First-principles data

- Ga<sub>8</sub>TeSe<sub>3</sub>S<sub>4</sub> (Pm), V<sub>Se</sub><sup>×</sup> (site 1 of 3), 32 atoms per supercell, pure elements as reference: HSE06+D3(BJ) (remark: doubtful: it includes the strain energy of another functional's geometry) defect formation energy 3.54 eV
- TiCrAs (titanium chromium arsenide) (P-62m), Cr<sub>As</sub><sup>×</sup> (next to 3 Cr and 6 Ti), 27 atoms per supercell, pure elements as reference: r2SCAN defect formation energy 3.48 eV
- Ba-Sr-Cu compound BaSr<sub>2</sub>Cu (R3m), V<sub>Sr</sub><sup>×</sup> (site 2 of 2), 28 atoms per supercell, pure elements as reference: PBEsol defect formation energy 0.71 eV
- Au2Cu3InSn6 (Cm), neutral Cu vacancy (next to 1 Au, 1 Cu and 6 Sn), 36-atom cell, from the pure elements: r2SCAN defect formation energy 0.25 eV
- LaPtAs (lanthanum platinum arsenide) (P6<sub>3</sub>/mmc), V<sub>La</sub><sup>×</sup>, 24 atoms per supercell, pure elements as reference: r2SCAN defect formation energy 5.01 eV
- Cs<sub>2</sub>PbCl<sub>2</sub>At<sub>2</sub> (I4/mmm), V<sub>Pb</sub><sup>×</sup>, 35 atoms per supercell, pure elements as reference: r2SCAN defect formation energy 3.68 eV
- V-Pt compound V<sub>15</sub>Pt (Pm-3m), Vac<sub>V</sub><sup>×</sup> (site 1 of 4), 32-site supercell, μ_V at the V-rich limit: PET-OMat-S (machine-learned potential) defect formation energy 2.84 eV
- In<sub>2</sub>AlN<sub>3</sub> (indium aluminum nitride) (P3m1), V<sub>Al</sub><sup>×</sup> (site 2 of 2), 36 atoms per supercell, pure elements as reference: LDA (remark: doubtful: it includes the strain energy of another functional's geometry) defect formation energy 8.49 eV
- Mg<sub>4</sub>Ga<sub>2</sub>N (magnesium gallium nitride) (I4<sub>1</sub>/amd), V<sub>Mg</sub><sup>×</sup> (9-fold site), 28 atoms per supercell, pure elements as reference: HSE06 (remark: doubtful: it includes the strain energy of another functional's geometry) defect formation energy 1.51 eV
- Li<sub>4</sub>RuH<sub>6</sub> (lithium ruthenium hydride) (R-3c), O<sub>i</sub><sup>×</sup>, 44 atoms per supercell, pure elements as reference: HSE06 defect formation energy -2.36 eV
- In<sub>4</sub>GaP<sub>4</sub>As (I-4m2), As<sub>In</sub><sup>×</sup> (next to 4 P), 30 atoms per supercell, pure elements as reference: BEEF-vdW (remark: doubtful: it includes the strain energy of another functional's geometry) defect formation energy 1.82 eV
- Ru-Cu-Al compound RuCu<sub>4</sub>Al<sub>10</sub> (I4/mmm), C<sub>i</sub><sup>×</sup>, 30 atoms per supercell, pure elements as reference: r2SCAN (remark: doubtful: a reported test of magnetic order or of stability may not show what is said of it) defect formation energy 1.29 eV
- CsRbCd<sub>2</sub>P<sub>2</sub> (cesium rubidium cadmium phosphide) (P-3m1), Cs<sub>Rb</sub><sup>×</sup>, 24 atoms per supercell, pure elements as reference: r²SCAN+D4 defect formation energy 0.08 eV
- La<sub>3</sub>ZrSb<sub>5</sub> (lanthanum zirconium antimonide) (P6<sub>3</sub>/mcm), V<sub>Sb</sub><sup>×</sup> (7-fold site), 36 atoms per supercell, pure elements as reference: PET-OMAD-S (machine-learned potential) defect formation energy 1.96 eV
- Ca-Ag-Al compound CaAgAl<sub>6</sub> (P4/mmm), V<sub>Ca</sub><sup>×</sup>, 32 atoms per supercell, pure elements as reference: r2SCAN defect formation energy 2.67 eV
- Ga<sub>7</sub>AlSe<sub>6</sub>S<sub>2</sub> (P3m1), V<sub>Se</sub><sup>×</sup> (site 6 of 6), 48 atoms per supercell, pure elements as reference: rVV10 defect formation energy 2.60 eV